{"compound": "BaSrZr2O6", "space_group": "Imm2", "method": "r2SCAN meta-GGA", "lattice constant a [Å]": 5.893, "lattice constant b [Å]": 8.291, "lattice constant c [Å]": 5.906, "density [g/cm³]": 5.794, "mean distance to the nearest neighbour [Å]": 2.205, "shortest distance from Sr to its first shell of neighbours [Å]": 2.592}